DFT results

| Compound | Space group | System | Functional | Remark | Result |
|---|---|---|---|---|---|
| LaLuCu2O5 | Cm | - | PBEsol+DMFT | - | maximum long-time d-shell magnetic moment in the paramagnetic phase 0.390 μ_B; largest instantaneous d-shell magnetic moment 0.908 μ_B; quasiparticle mass enhancement factor m*/m$_b$ 1.861 |
| Sr$_2$CuO$_2$ClBr | I4mm | - | PBEsol+DMFT | - | maximum long-time d-shell magnetic moment in the paramagnetic phase 0.814 μ_B; largest instantaneous d-shell magnetic moment 0.923 μ_B |
| Al$_4$ZrTiO$_{10}$ | Amm2 | - | PBEsol+DMFT | - | maximum long-time d-shell magnetic moment in the paramagnetic phase 0.048 μ_B; largest instantaneous d-shell magnetic moment 1.169 μ_B |
| Pb4Fe3O8Cl | P4/mmm | - | PBEsol+DMFT | - | maximum long-time d-shell magnetic moment in the paramagnetic phase 4.681 μ_B; largest instantaneous d-shell magnetic moment 4.711 μ_B |
| CrCoPt$_6$ | P4mm | -2% biaxial strain parallel to (001) | PBEsol+DMFT | - | maximum long-time d-shell magnetic moment in the paramagnetic phase 3.295 μ_B; largest instantaneous d-shell magnetic moment 3.598 μ_B |
| Ca$_3$Ni$_2$O$_5$ | Cmmm | - | PBEsol+DMFT | - | maximum long-time d-shell magnetic moment in the paramagnetic phase 1.748 μ_B; largest instantaneous d-shell magnetic moment 1.826 μ_B |
| MnFe$_2$PdNi$_2$ | Pmmm | - | PBEsol+DMFT | not the ground state | maximum long-time d-shell magnetic moment in the paramagnetic phase 3.113 μ_B; largest instantaneous d-shell magnetic moment 3.386 μ_B |
| FePd$_6$Ni | P4/mmm | - | PBEsol+DMFT | - | maximum long-time d-shell magnetic moment in the paramagnetic phase 3.018 μ_B; largest instantaneous d-shell magnetic moment 3.127 μ_B |